compound	symmetry	method	ω<sub>p</sub> [eV]	v<sub>F</sub>,rms [×10⁵ m/s]	λ × ρ<sub>0</sub> [×10⁻¹⁶ Ω m²]	minimum unscreened plasma frequency [eV]	largest intraband plasma frequency [eV]	electrical resistivity times electron mean free path (ρ·λ) for transport along the best axis [×10⁻¹⁶ Ω m²]
tetragonal lanthanum rhodium platinum germanide La<sub>2</sub>RhPt<sub>3</sub>Ge<sub>4</sub>	P-4m2, #115	r²SCAN	3.97	4.79	15.6	1.77	4.70	11.2
hexagonal intermetallic Th<sub>6</sub>CoTl<sub>2</sub>	P-62m, #189	r²SCAN	3.68	3.71	14.4	2.79	5.02	7.79
trigonal ordered Hf<sub>0.5</sub>Ti<sub>0.5</sub>As	P-3m1, #164	r²SCAN	2.66	3.65	27.3	2.01	2.93	23.0
tetragonal Sr<sub>2</sub>Pd<sub>3</sub>GeSb<sub>4</sub>	P-4m2, #115	r²SCAN	3.59	5.94	24.8	1.67	4.23	18.2